Computed values

## calcium iron oxide (CaFe2O6) (P-31m, No. 162)
r2SCAN+U results
volume: 11.4 Å³/atom

## rock-salt BaS (Fm-3m)
DFT (r2SCAN) results
density: 4.24 g/cm³
cohesive energy: 4.92 eV/atom
observed: density 4.36 g/cm³, cohesive energy 918 kJ/mol (heats of formation)

## strontium chromium oxide (SrCrO2) (Amm2, No. 38)
r2SCAN+U results
volume: 14.3 Å³/atom

## Pr3Si2O8Cl (C2/c, No. 15)
DFT (r2SCAN) results
density: 5.29 g/cm³
energy above competing phases: -22 meV/atom